First-principles data

HISS gives a free-standing 2D crystal of IrSF (P3m1, no. 156) (4L) (remark: doubtful) an ionization potential of 4.91 eV.
GGA-PBEsol gives the (010) surface plane of TiSi2C3 (Imm2, no. 44) (9.6 Å slab) an ionization potential of 5.61 eV.
GGA-PBEsol gives the (11-20) surface plane of In3AlO6 (P-6m2, no. 187) (5.1 Å slab) an ionization potential of 5.95 eV.
HISS gives the (001) surface plane of Sc2MoO6 (P4_2/mnm, no. 136) (4.6 Å slab) an ionization potential of 5.77 eV.